Computed values

At the PBEsol ΔSCF on r2SCAN+rVV10 geometries level, a surface Co atom (bonded to H and 9 Co; level with the adsorbate-free surface's top heavy atom; one of 2 alike) beside the adsorbed product of the step NMe2* → MeN=CH2* + H* (earlier: NMe2 is adsorbed alone) on uncovered (0001) face of cobalt (coverage 1.19 per nm²) (remark: its lab check passed, but had no case like this; the product may have lower forms; about the mean of a spin-split line) shows a core-level Co 2p3/2 binding-energy shift (relative to the substrate's own line) of -0.14 eV.